Relaxed structures from a DFT study of N on Si's site at the Si core of the basal 90° Shockley partial in SiC (P63mc)

They can include metastable forms and reference structures, such as a clean host or a free molecule. Learned potentials proposed many of the starting structures, and made any amorphous part.

The defect in the dipole's cell (C448NSi447, charge +1), relaxed in r2SCAN:
896
Lattice="19.5527 -20.1928 -1.5565 17.7566 20.1928 1.5522 0 0 12.3107" pbc="T T T"
Si 8.974 -2.388 -0.185
C 8.89 -5.508 -0.062
C 17.574 -17.964 -0.014
Si 19.369 -17.341 -0.01
C 19.453 -15.449 -0.01
Si 15.946 -14.79 -0.008
Si 21.244 -14.823 -0.012
C 15.968 -12.905 -0.009
C 21.282 -12.921 -0.013
Si 14.202 -12.288 -0.009
Si 19.513 -12.287 -0.012
Si 24.853 -12.309 -0.02
C 14.201 -10.415 -0.007
C 19.52 -10.396 -0.011
C 24.865 -10.397 -0.015
Si 12.428 -9.797 -0.012
Si 17.743 -9.765 -0.011
Si 23.084 -9.755 -0.013
Si 28.433 -9.759 -0.017
C 12.411 -7.924 -0.018
C 17.72 -7.874 -0.01
C 23.075 -7.844 -0.01
C 28.441 -7.827 -0.01
Si 8.884 -7.357 -0.034
Si 14.17 -7.286 -0.011
Si 19.489 -7.241 -0.01
Si 24.857 -7.198 -0.009
Si 30.233 -7.203 -0.017
C 14.129 -5.409 -0.009
C 19.435 -5.351 -0.008
C 24.828 -5.284 -0.005
C 30.258 -5.281 -0.021
Si 10.644 -4.89 -0.019
Si 5.409 -4.814 -0.021
Si 15.873 -4.75 -0.007
Si 21.2 -4.707 -0.01
Si 32.077 -4.681 -0.012
Si 26.616 -4.618 0.03
C 10.653 -3.059 -0.009
C 5.49 -2.928 -0.019
C 15.773 -2.859 0
C 21.086 -2.811 -0.013
C 32.152 -2.767 -0.015
Si 13.988 -2.255 0.003
Si 3.789 -2.239 0.01
Si 19.265 -2.199 -0.006
Si 24.639 -2.118 0.011
Si 30.364 -2.09 -0.015
C 13.786 -0.368 0.027
C 19.059 -0.313 -0.004
C 36.007 -0.301 -0.006
C 26.562 -2.68 0.091
C 4.053 -0.346 0.07
Si 5.932 0.243 0.122
Si 11.991 0.228 0.07
Si 27.165 0.532 0.363
Si 9.406 0.203 1.201
C 8.071 -3.03 1.362
Si 25.086 0.521 1.402
C 8.968 2.095 1.412
C 20.226 -17.98 1.533
C 22.118 -15.466 1.529
C 16.807 -15.432 1.528
Si 23.92 -14.851 1.521
Si 18.588 -14.806 1.527
C 13.305 -12.923 1.529
C 18.622 -12.912 1.527
C 23.953 -12.938 1.521
Si 16.858 -12.279 1.527
Si 22.179 -12.295 1.525
C 11.549 -10.423 1.528
C 16.859 -10.399 1.527
C 22.19 -10.394 1.527
C 27.54 -10.406 1.522
Si 9.774 -9.814 1.525
Si 15.084 -9.781 1.528
Si 20.409 -9.762 1.528
Si 25.76 -9.754 1.524
C 9.765 -7.951 1.512
C 15.062 -7.899 1.526
C 20.39 -7.862 1.529
C 25.761 -7.83 1.529
Si 11.529 -7.329 1.526
Si 16.823 -7.258 1.529
Si 22.166 -7.226 1.529
Si 27.548 -7.187 1.534
C 6.257 -5.46 1.516
C 11.509 -5.469 1.529
C 16.771 -5.373 1.531
C 22.118 -5.331 1.53
C 27.555 -5.264 1.546
Si 8.03 -4.879 1.457
Si 13.241 -4.789 1.529
Si 18.525 -4.727 1.531
Si 23.89 -4.677 1.532
Si 29.381 -4.653 1.532
C 2.887 -2.871 1.541
C 13.167 -2.899 1.541
C 18.412 -2.834 1.533
C 23.775 -2.782 1.534
C 29.446 -2.75 1.536
Si 6.372 -2.359 1.526
Si 11.396 -2.312 1.526
Si 16.609 -2.218 1.541
Si 21.937 -2.177 1.532
Si 33.117 -2.171 1.527
C 21.696 -0.294 1.53
C 33.359 -0.277 1.501
Si 19.895 0.327 1.54
Si 35.163 0.336 1.524
C 14.385 2.177 1.549
C 19.734 2.219 1.542
Si 5.181 2.797 1.544
Si 10.753 2.757 1.515
Si 16.157 2.821 1.545
Si 21.478 2.864 1.541
C 5.247 4.698 1.535
C 10.689 4.661 1.53
C 16.07 4.712 1.542
C 21.401 4.748 1.546
C 31.925 4.784 1.545
Si 7.056 5.308 1.508
Si 12.47 5.316 1.539
Si 17.84 5.355 1.542
C 7.077 7.231 1.526
C 12.444 7.228 1.54
C 17.8 7.25 1.543
C 23.121 7.28 1.548
Si 10.655 7.855 1.537
Si 16.014 7.871 1.543
Si 21.342 7.887 1.545
C 10.658 9.776 1.541
C 16.007 9.766 1.543
C 21.33 9.763 1.543
C 26.65 9.762 1.54
Si 14.229 10.404 1.543
Si 19.558 10.396 1.543
Si 24.87 10.377 1.541
C 24.869 12.244 1.535
C 14.251 12.313 1.546
C 19.572 12.287 1.544
Si 16.04 12.931 1.546
Si 21.348 12.898 1.542
C 16.094 14.827 1.548
C 21.389 14.78 1.543
Si 17.891 15.45 1.549
Si 27.65 -2.096 1.61
C 11.156 -0.422 1.592
C 1.342 -0.316 1.55
C 16.394 -0.332 1.557
Si 3.151 0.302 1.567
Si 14.571 0.284 1.582
Si 29.895 0.415 1.574
C 3.349 2.194 1.55
C 24.968 2.379 1.574
Si 31.843 2.918 1.584
Si 26.72 3.009 1.604
C 26.665 4.848 1.573
Si 23.149 5.403 1.552
Si 28.428 5.408 1.552
C 28.438 7.28 1.563
Si 26.655 7.901 1.554
C 18.002 17.348 1.555
Si 16.255 17.996 1.552
C 28.138 -0.231 1.746
C 30.001 2.374 1.726
C 6.745 -0.524 1.758
C 8.277 -0.528 2.471
Si 8.808 -2.359 2.905
Si 8.883 -7.343 3.046
C 8.879 -5.484 3.02
Si 10.618 -4.834 3.049
Si 24.679 -2.124 3.044
C 30.824 -0.251 3.015
C 24.417 -0.242 2.999
Si 22.558 0.357 3.047
Si 7.942 2.719 2.971
C 7.954 4.643 3.026
C 17.567 -17.963 3.066
Si 19.364 -17.34 3.07
C 19.45 -15.448 3.067
Si 15.956 -14.777 3.066
Si 21.241 -14.822 3.066
C 15.975 -12.898 3.066
C 21.281 -12.92 3.064
Si 14.204 -12.29 3.068
Si 19.511 -12.287 3.066
Si 24.855 -12.311 3.058
C 14.203 -10.417 3.063
C 19.519 -10.396 3.067
C 24.866 -10.398 3.063
Si 12.431 -9.801 3.064
Si 17.742 -9.766 3.067
Si 23.084 -9.756 3.065
Si 28.433 -9.759 3.064
C 12.417 -7.934 3.06
C 17.719 -7.875 3.068
C 23.076 -7.845 3.067
C 28.441 -7.827 3.073
Si 14.172 -7.287 3.063
Si 19.488 -7.242 3.068
Si 24.858 -7.2 3.067
Si 30.234 -7.204 3.075
C 14.132 -5.41 3.064
C 19.433 -5.353 3.07
C 24.831 -5.288 3.068
C 30.261 -5.283 3.083
Si 5.409 -4.82 3.065
Si 15.873 -4.748 3.07
Si 21.198 -4.709 3.069
Si 32.087 -4.695 3.074
Si 26.619 -4.621 3.076
C 5.495 -2.942 3.073
C 10.575 -2.939 3.056
C 15.77 -2.855 3.077
C 21.079 -2.817 3.069
C 32.181 -2.798 3.078
C 26.569 -2.684 3.08
Si 3.785 -2.249 3.08
Si 13.979 -2.249 3.085
Si 19.262 -2.201 3.073
Si 30.411 -2.116 3.07
C 13.7 -0.367 3.139
C 3.971 -0.35 3.11
C 19.048 -0.316 3.072
C 35.998 -0.3 3.075
Si 5.766 0.24 3.146
Si 0.504 0.321 3.093
Si 17.248 0.31 3.085
Si 32.57 0.359 3.05
C 6.066 2.131 3.067
C 11.664 2.12 3.086
C 17.076 2.204 3.081
C 22.374 2.245 3.08
C 32.716 2.256 3.075
Si 2.486 2.831 3.093
Si 13.455 2.782 3.089
Si 18.83 2.843 3.078
Si 24.089 2.93 3.098
Si 34.492 2.873 3.076
N 29.278 3.019 3.11
C 29.3 4.635 3.092
C 13.379 4.682 3.08
C 18.745 4.729 3.081
C 24.036 4.798 3.101
Si 9.759 5.28 3.064
Si 15.159 5.335 3.082
Si 20.502 5.373 3.082
Si 25.781 5.444 3.109
Si 31.072 5.389 3.085
C 9.758 7.21 3.074
C 15.123 7.24 3.082
C 20.465 7.261 3.083
C 25.77 7.304 3.092
Si 7.978 7.864 3.069
Si 13.334 7.862 3.081
Si 18.684 7.878 3.082
Si 23.993 7.902 3.087
Si 29.311 7.911 3.084
C 13.332 9.77 3.082
C 18.673 9.765 3.082
C 23.986 9.766 3.081
Si 11.553 10.421 3.081
Si 16.899 10.4 3.082
Si 22.212 10.389 3.081
C 11.568 12.348 3.084
C 16.919 12.299 3.084
C 22.218 12.268 3.08
Si 18.7 12.918 3.084
Si 23.992 12.865 3.074
Si 13.366 12.954 3.083
C 18.753 14.808 3.086
C 13.409 14.858 3.083
Si 20.539 15.427 3.085
Si 15.222 15.469 3.087
C 15.326 17.369 3.088
Si 18.911 17.979 3.094
Si 11.821 0.219 3.187
C 27.752 2.467 3.156
Si 27.901 0.589 3.433
Si 8.339 0.213 4.293
Si 29.97 0.562 4.437
C 30.053 2.465 4.447
C 8.057 -3.009 4.496
C 8.795 2.081 4.503
C 20.223 -17.978 4.608
Si 22.034 -17.359 4.611
C 22.116 -15.464 4.604
C 16.798 -15.433 4.605
Si 18.583 -14.809 4.607
Si 23.918 -14.849 4.597
C 13.324 -12.895 4.61
C 18.62 -12.914 4.605
C 23.952 -12.938 4.597
Si 16.857 -12.279 4.607
Si 22.178 -12.295 4.602
C 11.548 -10.424 4.6
C 16.858 -10.399 4.606
C 22.19 -10.394 4.604
C 27.539 -10.407 4.599
Si 9.773 -9.813 4.599
Si 15.083 -9.779 4.603
Si 20.409 -9.761 4.606
Si 25.76 -9.753 4.602
C 9.766 -7.951 4.584
C 15.06 -7.896 4.603
C 20.392 -7.86 4.607
C 25.76 -7.828 4.607
Si 11.528 -7.326 4.589
Si 16.822 -7.258 4.606
Si 22.169 -7.223 4.606
Si 27.543 -7.178 4.612
C 6.258 -5.465 4.597
C 11.507 -5.462 4.582
C 16.77 -5.373 4.609
C 22.124 -5.325 4.607
C 27.534 -5.239 4.624
Si 8.021 -4.87 4.556
Si 13.247 -4.8 4.603
Si 18.524 -4.728 4.609
Si 23.901 -4.67 4.606
Si 29.337 -4.604 4.608
C 2.89 -2.866 4.621
C 13.182 -2.92 4.613
C 18.411 -2.835 4.612
C 23.808 -2.766 4.598
C 29.335 -2.623 4.601
Si 11.415 -2.366 4.626
Si 6.376 -2.3 4.609
Si 16.61 -2.218 4.616
Si 21.948 -2.175 4.601
Si 33.127 -2.172 4.608
C 1.357 -0.317 4.641
C 16.407 -0.332 4.623
C 21.698 -0.294 4.577
C 33.358 -0.278 4.606
Si 14.596 0.286 4.64
Si 19.894 0.326 4.6
Si 35.16 0.337 4.617
Si 25.133 0.387 4.59
C 3.364 2.189 4.635
C 14.401 2.18 4.623
C 19.73 2.219 4.615
C 25.016 2.285 4.604
Si 10.684 2.684 4.598
Si 5.201 2.782 4.628
Si 16.164 2.824 4.62
Si 21.472 2.864 4.614
Si 31.867 2.958 4.57
C 10.655 4.62 4.61
C 5.254 4.688 4.615
C 16.075 4.714 4.619
C 21.399 4.749 4.62
C 31.945 4.811 4.621
Si 7.064 5.295 4.588
Si 12.453 5.296 4.616
Si 17.842 5.356 4.62
Si 23.142 5.416 4.627
Si 28.427 5.402 4.638
C 7.08 7.223 4.604
C 12.436 7.217 4.618
C 17.801 7.251 4.621
C 23.117 7.288 4.625
C 28.438 7.275 4.608
Si 10.653 7.856 4.614
Si 16.015 7.871 4.62
Si 21.34 7.89 4.622
Si 26.656 7.901 4.624
C 10.658 9.776 4.618
C 16.008 9.767 4.621
C 21.329 9.765 4.62
C 26.65 9.76 4.617
Si 14.23 10.407 4.62
Si 19.557 10.396 4.621
Si 24.871 10.379 4.618
C 24.87 12.249 4.612
C 14.25 12.316 4.622
C 19.572 12.286 4.622
Si 16.04 12.932 4.623
Si 21.347 12.897 4.62
C 16.094 14.828 4.625
C 21.388 14.778 4.621
Si 17.892 15.451 4.626
C 18.002 17.35 4.632
Si 16.253 17.995 4.63
Si 27.387 -2.056 4.666
C 6.593 -0.404 4.688
Si 3.179 0.297 4.667
Si 26.724 2.992 4.68
C 26.663 4.836 4.654
C 11.025 -0.536 4.836
C 26.917 -0.205 4.789
C 9.483 -0.556 5.513
Si 8.974 -2.388 5.97
C 17.554 -17.962 6.134
Si 19.358 -17.341 6.143
C 19.449 -15.449 6.145
Si 15.94 -14.791 6.146
Si 21.241 -14.824 6.144
C 15.97 -12.904 6.145
C 21.281 -12.921 6.142
Si 14.208 -12.274 6.146
Si 19.512 -12.287 6.143
Si 24.853 -12.309 6.135
C 14.203 -10.405 6.143
C 19.519 -10.396 6.144
C 24.865 -10.397 6.141
Si 12.427 -9.796 6.141
Si 17.742 -9.765 6.145
Si 23.084 -9.755 6.143
Si 28.433 -9.759 6.139
C 12.41 -7.923 6.136
C 17.719 -7.874 6.145
C 23.076 -7.843 6.145
C 28.442 -7.827 6.146
Si 8.883 -7.356 6.12
Si 14.169 -7.286 6.143
Si 19.489 -7.241 6.146
Si 24.858 -7.197 6.146
Si 30.234 -7.203 6.138
C 8.89 -5.507 6.092
C 14.129 -5.41 6.146
C 19.435 -5.351 6.147
C 30.258 -5.281 6.134
Si 10.644 -4.89 6.136
Si 5.409 -4.814 6.134
Si 15.873 -4.75 6.149
Si 21.2 -4.707 6.146
Si 32.077 -4.682 6.143
C 10.653 -3.059 6.146
C 5.49 -2.927 6.137
C 21.086 -2.811 6.143
C 32.154 -2.768 6.137
Si 19.265 -2.199 6.149
Si 30.367 -2.093 6.117
C 24.245 -0.257 6.095
C 30.626 -0.175 6.06
Si 22.497 0.349 6.124
Si 32.488 0.378 6.116
C 11.691 2.121 6.142
C 22.371 2.245 6.141
C 32.645 2.264 6.127
Si 7.952 2.723 6.09
Si 24.092 2.935 6.145
Si 34.46 2.873 6.145
C 7.957 4.646 6.125
Si 9.76 5.283 6.144
Si 7.978 7.864 6.146
C 24.83 -5.282 6.151
Si 26.618 -4.613 6.183
C 15.773 -2.859 6.155
C 26.566 -2.669 6.239
Si 13.988 -2.255 6.158
Si 3.789 -2.239 6.166
Si 24.642 -2.115 6.163
C 13.786 -0.368 6.182
C 4.053 -0.346 6.227
C 19.059 -0.313 6.151
C 36.007 -0.301 6.15
Si 11.991 0.228 6.226
Si 0.497 0.323 6.168
Si 17.243 0.31 6.165
C 6.097 2.14 6.184
C 17.074 2.203 6.162
C 27.519 2.36 6.236
Si 13.467 2.794 6.153
Si 18.831 2.84 6.157
Si 29.25 2.966 6.152
C 13.384 4.688 6.155
C 18.745 4.728 6.159
C 24.036 4.8 6.157
C 29.297 4.821 6.176
Si 15.162 5.339 6.156
Si 20.503 5.372 6.16
Si 25.782 5.446 6.188
Si 31.068 5.427 6.165
C 9.759 7.212 6.152
C 15.125 7.241 6.158
C 20.466 7.26 6.161
C 25.774 7.308 6.168
Si 13.335 7.861 6.156
Si 18.684 7.878 6.16
Si 23.995 7.903 6.163
Si 29.313 7.907 6.157
C 13.334 9.768 6.158
C 18.673 9.765 6.16
C 23.985 9.767 6.158
Si 11.555 10.416 6.158
Si 16.899 10.4 6.16
Si 22.212 10.389 6.159
C 11.574 12.337 6.162
C 16.918 12.299 6.162
C 22.218 12.268 6.158
Si 18.7 12.919 6.162
Si 23.992 12.863 6.153
Si 13.368 12.952 6.164
C 18.753 14.81 6.164
C 13.415 14.854 6.168
Si 20.539 15.43 6.163
Si 15.225 15.468 6.166
C 15.332 17.367 6.169
Si 18.913 17.98 6.175
Si 5.932 0.243 6.278
Si 27.172 0.543 6.529
Si 9.406 0.203 7.357
C 8.072 -3.03 7.518
Si 8.03 -4.879 7.613
Si 25.081 0.535 7.557
C 8.968 2.095 7.568
C 20.215 -17.979 7.688
Si 22.032 -17.362 7.691
C 22.115 -15.466 7.684
C 16.802 -15.431 7.683
Si 23.918 -14.851 7.677
Si 18.583 -14.807 7.683
C 13.326 -12.883 7.685
C 18.622 -12.912 7.682
C 23.952 -12.939 7.676
Si 16.858 -12.279 7.683
Si 22.178 -12.295 7.68
C 11.548 -10.414 7.683
C 16.858 -10.399 7.683
C 22.19 -10.394 7.682
C 27.54 -10.406 7.677
Si 9.772 -9.808 7.68
Si 15.083 -9.777 7.683
Si 20.408 -9.761 7.683
Si 25.76 -9.753 7.68
C 9.764 -7.946 7.667
C 15.061 -7.896 7.681
C 20.39 -7.862 7.684
C 25.762 -7.829 7.684
Si 11.529 -7.329 7.682
Si 16.823 -7.257 7.684
Si 22.167 -7.225 7.684
Si 27.548 -7.184 7.688
C 6.257 -5.458 7.671
C 11.509 -5.468 7.685
C 16.771 -5.373 7.687
C 22.119 -5.33 7.685
C 27.556 -5.259 7.699
Si 13.241 -4.79 7.685
Si 18.525 -4.727 7.686
Si 23.891 -4.675 7.687
Si 29.384 -4.648 7.686
C 2.887 -2.871 7.697
C 13.168 -2.899 7.697
C 18.412 -2.833 7.688
C 23.777 -2.778 7.688
C 29.454 -2.744 7.685
Si 6.372 -2.36 7.681
Si 11.396 -2.313 7.681
Si 16.609 -2.218 7.696
Si 21.938 -2.175 7.686
Si 33.113 -2.166 7.681
C 11.156 -0.423 7.747
C 1.34 -0.316 7.707
C 16.394 -0.332 7.713
C 21.7 -0.292 7.681
C 33.348 -0.27 7.652
Si 3.15 0.302 7.723
Si 14.571 0.284 7.738
Si 19.897 0.327 7.693
Si 35.154 0.339 7.677
Si 29.92 0.406 7.679
C 3.348 2.194 7.707
C 14.386 2.177 7.705
C 19.737 2.22 7.693
C 30.078 2.297 7.693
C 24.919 2.386 7.705
Si 5.18 2.796 7.7
Si 10.753 2.757 7.67
Si 16.158 2.821 7.7
Si 21.481 2.864 7.69
Si 31.849 2.901 7.696
C 5.247 4.697 7.691
C 10.689 4.661 7.686
C 16.071 4.712 7.697
C 21.402 4.747 7.699
C 26.668 4.847 7.732
C 31.92 4.782 7.7
Si 7.056 5.308 7.663
Si 12.47 5.316 7.694
Si 17.841 5.355 7.698
Si 23.15 5.402 7.706
Si 28.424 5.461 7.711
C 7.077 7.231 7.682
C 12.444 7.228 7.696
C 17.8 7.25 7.698
C 23.123 7.28 7.702
C 28.427 7.32 7.698
Si 10.655 7.855 7.692
Si 16.014 7.87 7.698
Si 21.343 7.886 7.7
Si 26.651 7.917 7.705
C 10.658 9.776 7.696
C 16.008 9.766 7.699
C 21.33 9.763 7.698
C 26.644 9.774 7.695
Si 14.23 10.404 7.699
Si 19.559 10.396 7.699
Si 24.867 10.382 7.696
C 24.866 12.248 7.691
C 14.251 12.313 7.702
C 19.572 12.287 7.7
Si 16.04 12.931 7.702
Si 21.348 12.898 7.697
C 16.094 14.827 7.705
C 21.389 14.78 7.698
Si 17.892 15.45 7.705
C 18.002 17.347 7.711
Si 16.255 17.996 7.708
Si 27.658 -2.088 7.761
Si 26.663 2.996 7.765
C 6.745 -0.524 7.913
C 28.156 -0.232 7.893
C 8.277 -0.528 8.627
Si 8.808 -2.359 9.061
Si 7.941 2.719 9.127
C 17.553 -17.961 9.227
Si 19.356 -17.34 9.227
C 19.447 -15.448 9.223
Si 15.95 -14.779 9.223
Si 21.239 -14.822 9.222
C 15.976 -12.897 9.223
C 21.28 -12.92 9.22
Si 14.21 -12.276 9.223
Si 19.51 -12.287 9.222
Si 24.855 -12.311 9.213
C 14.205 -10.407 9.224
C 19.519 -10.396 9.222
C 24.866 -10.398 9.218
Si 12.43 -9.8 9.223
Si 17.741 -9.766 9.223
Si 23.084 -9.756 9.22
Si 28.433 -9.758 9.219
C 12.416 -7.933 9.217
C 17.718 -7.875 9.223
C 23.076 -7.844 9.222
C 28.441 -7.825 9.228
Si 8.883 -7.343 9.202
Si 14.172 -7.287 9.22
Si 19.488 -7.242 9.223
Si 24.858 -7.199 9.223
Si 30.233 -7.201 9.23
C 8.879 -5.483 9.176
C 14.132 -5.41 9.22
C 19.434 -5.352 9.225
C 24.832 -5.286 9.223
C 30.26 -5.279 9.239
Si 5.409 -4.819 9.221
Si 10.618 -4.834 9.205
Si 15.873 -4.748 9.226
Si 21.198 -4.708 9.224
Si 32.086 -4.69 9.229
Si 26.62 -4.619 9.229
C 5.495 -2.942 9.228
C 10.575 -2.939 9.211
C 15.77 -2.855 9.232
C 21.081 -2.815 9.224
C 32.178 -2.791 9.234
C 26.572 -2.684 9.232
Si 3.785 -2.249 9.236
Si 13.979 -2.249 9.24
Si 19.263 -2.2 9.228
Si 24.682 -2.12 9.198
Si 30.409 -2.103 9.226
C 19.05 -0.315 9.226
C 35.99 -0.297 9.231
C 24.415 -0.236 9.153
C 30.813 -0.235 9.174
Si 0.498 0.322 9.249
Si 17.249 0.31 9.24
Si 22.556 0.359 9.202
Si 32.558 0.368 9.209
C 6.066 2.131 9.222
C 11.664 2.12 9.241
C 17.078 2.204 9.236
C 22.362 2.245 9.236
C 32.696 2.261 9.232
Si 13.455 2.782 9.244
Si 18.834 2.843 9.233
Si 34.474 2.875 9.232
C 7.954 4.642 9.181
C 13.379 4.682 9.235
C 18.746 4.729 9.236
C 29.302 4.854 9.241
Si 9.759 5.28 9.22
Si 15.159 5.335 9.237
Si 20.505 5.372 9.238
Si 31.072 5.441 9.239
C 9.758 7.21 9.23
C 15.123 7.24 9.237
C 20.467 7.26 9.238
C 25.772 7.31 9.248
Si 7.978 7.864 9.224
Si 13.334 7.862 9.237
Si 18.685 7.878 9.237
Si 23.994 7.903 9.242
Si 29.312 7.92 9.239
C 13.332 9.77 9.238
C 18.674 9.765 9.237
C 23.984 9.767 9.236
Si 11.553 10.422 9.236
Si 16.899 10.4 9.238
Si 22.211 10.39 9.237
C 11.568 12.349 9.24
C 16.919 12.299 9.24
C 22.217 12.269 9.236
Si 18.7 12.918 9.24
Si 23.99 12.867 9.229
Si 13.366 12.956 9.239
C 18.753 14.809 9.242
C 13.409 14.86 9.24
Si 20.539 15.427 9.24
Si 15.22 15.471 9.242
C 15.322 17.372 9.243
C 3.971 -0.35 9.265
C 13.701 -0.367 9.295
Si 5.765 0.239 9.301
Si 11.821 0.219 9.342
C 27.53 2.379 9.305
Si 24.074 2.929 9.256
Si 29.272 3.007 9.253
C 24.035 4.799 9.257
Si 25.782 5.447 9.265
Si 18.91 17.98 9.25
Si 27.874 0.566 9.598
Si 8.339 0.212 10.448
Si 29.961 0.55 10.636
C 9.766 -7.952 10.741
Si 11.528 -7.326 10.746
C 11.507 -5.463 10.738
Si 8.021 -4.87 10.712
C 8.057 -3.009 10.651
C 21.697 -0.292 10.734
C 8.796 2.081 10.658
Si 7.063 5.295 10.743
C 20.224 -17.978 10.761
Si 22.034 -17.359 10.765
C 22.116 -15.464 10.758
C 16.799 -15.433 10.764
Si 18.583 -14.809 10.763
Si 23.918 -14.849 10.752
C 13.324 -12.896 10.762
C 18.62 -12.913 10.762
C 23.952 -12.937 10.752
Si 16.857 -12.279 10.763
Si 22.178 -12.295 10.757
C 11.547 -10.425 10.765
C 16.858 -10.399 10.763
C 22.19 -10.394 10.759
C 27.539 -10.407 10.754
Si 9.773 -9.814 10.756
Si 15.083 -9.779 10.763
Si 20.409 -9.76 10.761
Si 25.76 -9.753 10.758
C 15.06 -7.896 10.762
C 20.392 -7.86 10.762
C 25.761 -7.827 10.762
Si 16.822 -7.258 10.762
Si 22.169 -7.223 10.762
Si 27.544 -7.176 10.767
C 6.258 -5.465 10.753
C 16.77 -5.373 10.764
C 22.125 -5.325 10.763
C 27.534 -5.237 10.78
Si 13.247 -4.8 10.759
Si 18.525 -4.727 10.764
Si 23.902 -4.669 10.76
Si 29.338 -4.599 10.766
C 2.889 -2.865 10.776
C 13.182 -2.921 10.768
C 18.411 -2.834 10.767
C 23.81 -2.765 10.752
C 29.336 -2.614 10.765
Si 11.415 -2.366 10.781
Si 6.376 -2.3 10.764
Si 16.611 -2.218 10.771
Si 21.949 -2.173 10.757
Si 33.123 -2.167 10.766
Si 27.38 -2.064 10.827
C 6.593 -0.404 10.843
C 1.355 -0.316 10.795
C 16.408 -0.332 10.778
C 33.347 -0.272 10.768
Si 3.178 0.297 10.821
Si 14.597 0.286 10.795
Si 19.894 0.327 10.756
Si 35.151 0.34 10.775
Si 25.118 0.385 10.753
C 3.362 2.188 10.789
C 14.402 2.18 10.778
C 19.731 2.219 10.774
C 24.966 2.283 10.789
C 30.134 2.398 10.805
Si 10.684 2.685 10.754
Si 5.2 2.782 10.782
Si 16.166 2.824 10.775
Si 21.474 2.864 10.776
Si 31.883 2.943 10.779
Si 26.669 2.974 10.828
C 10.655 4.62 10.765
C 5.254 4.688 10.77
C 16.075 4.714 10.774
C 21.399 4.748 10.778
C 26.665 4.832 10.806
C 31.939 4.81 10.776
Si 12.453 5.296 10.771
Si 17.843 5.356 10.775
Si 23.143 5.413 10.785
Si 28.423 5.451 10.785
C 7.08 7.223 10.759
C 12.436 7.217 10.773
C 17.802 7.251 10.776
C 23.119 7.286 10.782
C 28.427 7.313 10.782
Si 10.653 7.856 10.769
Si 16.015 7.871 10.775
Si 21.341 7.889 10.778
Si 26.652 7.915 10.783
C 10.658 9.776 10.773
C 16.008 9.767 10.776
C 21.329 9.765 10.776
C 26.644 9.772 10.773
Si 14.23 10.407 10.776
Si 19.558 10.396 10.777
Si 24.868 10.384 10.773
C 14.25 12.317 10.778
C 19.572 12.286 10.778
C 24.867 12.252 10.768
Si 16.04 12.933 10.778
Si 21.347 12.897 10.776
C 16.093 14.829 10.78
C 21.388 14.778 10.777
Si 17.89 15.452 10.782
C 17.999 17.352 10.788
Si 16.249 17.998 10.785
C 11.025 -0.536 10.991
C 26.895 -0.232 10.951
C 9.483 -0.556 11.668
Si 7.952 2.723 12.245
C 24.235 -0.261 12.257
C 30.621 -0.168 12.267
Si 0.498 0.323 12.322
Si 17.243 0.31 12.321
Si 22.491 0.349 12.285
Si 32.486 0.378 12.292
C 6.097 2.14 12.338
C 11.691 2.121 12.297
C 17.073 2.203 12.318
C 22.368 2.245 12.316
C 32.656 2.263 12.335
Si 13.467 2.794 12.308
Si 18.83 2.84 12.315
Si 24.091 2.93 12.32
Si 34.465 2.872 12.325
C 7.957 4.646 12.28
C 13.384 4.689 12.31
C 18.745 4.728 12.315
C 24.036 4.797 12.319
C 29.294 4.822 12.323
Si 9.76 5.283 12.299
Si 15.162 5.339 12.311
Si 20.503 5.372 12.317
Si 25.782 5.444 12.333
Si 31.067 5.427 12.314
C 9.759 7.212 12.307
C 15.125 7.241 12.313
C 20.466 7.26 12.317
C 25.774 7.306 12.325
Si 7.978 7.864 12.301
Si 13.335 7.861 12.311
Si 18.684 7.878 12.315
Si 23.995 7.902 12.32
Si 29.313 7.906 12.322
C 13.334 9.768 12.313
C 18.673 9.765 12.315
C 23.986 9.767 12.313
Si 11.555 10.417 12.313
Si 16.899 10.4 12.315
Si 22.212 10.389 12.315
C 11.573 12.338 12.317
C 16.918 12.3 12.317
C 22.218 12.268 12.314
Si 18.7 12.919 12.317
Si 23.992 12.863 12.309
Si 13.368 12.953 12.319
C 18.752 14.81 12.319
C 13.414 14.856 12.323
Si 20.539 15.43 12.318
Si 15.223 15.47 12.321
C 15.328 17.37 12.325
Si 18.912 17.98 12.329
C 27.518 2.35 12.38
Si 29.248 2.968 12.363
